Crystal; Case; Functional; Remark; Mixing energy relative to isostructural BiSb3Se4Te2 and BiSb3S4Te2 sheets [meV/atom]
BiSSb3Se3Te2; free-standing 2D crystal; GGA-PBEsol; doubtful: it includes the strain energy of another functional's geometry; 0.895